Simulation summary

compound; method; remark; result
Σ55 (756)[11-2] symmetric tilt grain boundary in bcc Mo; PBEsol + Landauer transport; the same calculation in r2SCAN missed its lab check; "ASR (area-specific resistance) 0.758 fΩ m²; mean electron reflection probability 48.6 %; Landauer conductance divided by cross-sectional area 0.6420 ×10¹⁵ S/m²"
CH3CH* on Si-terminated C54-TiSi2(111); rev-vdW-DF2; this method missed its lab check; formation energy relative to CH4(g) and H2(g) 1.49 eV